Calculated properties

We ran HSE06 on r2SCAN geometries on a Zn atom (bonded to 4 O; 3.24 Å from the defect) at an O vacancy holding one H (charge +1; as H on metal; the missing O was bonded to 1 In, 1 Ga and 1 Zn; nearest metals Zn at 1.9 Å, In at 2.1 Å, Ga at 2.7 Å, Zn at 3.4 Å and Zn at 3.4 Å) in amorphous InGaZnO4 of low density (5.53 g/cm³) (remark: such values missed their lab check; a learned potential made the glass; includes a lasting rearrangement of the glass) and found that its C_Q (e²qQ/h) of ⁶⁷Zn is 9.1 MHz.
When a Zn atom (bonded to 5 O at 2.02 to 2.22 Å) (the lower in coupling of 2 such) in amorphous In-Ga-Zn-O (In:Ga:Zn = 4:1:1) (defect-free, melt-quenched sample 4) is calculated with r²SCAN (remark: such values missed their lab check; a learned potential made the glass), the C_Q (e²qQ/h) of ⁶⁷Zn is -7.5 MHz and the quadrupolar asymmetry parameter η_Q is 0.23.
When a Zn atom (bonded to 5 O; 2.59 Å from the defect) at an O vacancy holding one H (charge -1; as H on metal; the missing O was bonded to 3 In and 1 Zn; nearest metals In at 1.9 Å, In at 2.2 Å, In at 2.2 Å, In at 2.4 Å and Zn at 2.9 Å) in amorphous In-Ga-Zn oxide (In:Ga:Zn = 4:2:3) is calculated with LAK on r2SCAN geometries (remark: such values missed their lab check; a learned potential made the glass; it may ionize in a larger cell; metals trap two of the electrons, and in HSE06 such forms are almost never as stable as charge +1), the C_Q (e²qQ/h) of ⁶⁷Zn is 14.4 MHz.
When a Zn atom (bonded to 4 O; 3.50 Å from the defect) at interstitial H (charge -1; as H on metal; nearest metals Zn at 1.6 Å, Zn at 1.7 Å, Zn at 2.7 Å, Zn at 3.0 Å and Zn at 3.0 Å) in amorphous In-Ga-Zn-O (In:Ga:Zn = 1:3:6) is calculated with LAK on r2SCAN geometries (remark: such values missed their lab check; a learned potential made the glass; usually not the lowest form at this charge), the C_Q (e²qQ/h) of ⁶⁷Zn is 38.1 MHz.